Computed values

We ran r2SCAN meta-GGA on GaGeMn₂Ru₄ in R3̄m, No. 166 and found that its elongation of the equilibrium crystal habit is 1.01, its equilibrium morphology flatness is 1, its area fraction of the dominant facet family in the Wulff shape is 37 %, its mean specific surface energy of the Wulff polyhedron is 2.41 J m-2, its E_form (5 nm NP) is -0.104 eV/atom and its sphericity of the equilibrium crystal shape is 0.95.

We ran HSE06 hybrid DFT on MnNaO₄V in Pnma, No. 62 and found that its theoretical Eg is 3.27 eV.

When Co₂CuGe₂ in Pnma, No. 62 is calculated with r2SCAN meta-GGA, the compression modulus is 144 GPa.

We ran the study of adsorption in BEEF-vdW (on RPBE's structures) on the (121) surface of CrAu4 in I4/m and found that its standard deviation of the hydrogen adsorption energy over the BEEF-vdW ensemble is 0.16 eV, its standard deviation of the nitrogen adsorption energy over the BEEF-vdW ensemble is 0.36 eV and its BEEF-vdW ensemble uncertainty in the adsorption energy difference between H and N is 0.30 eV.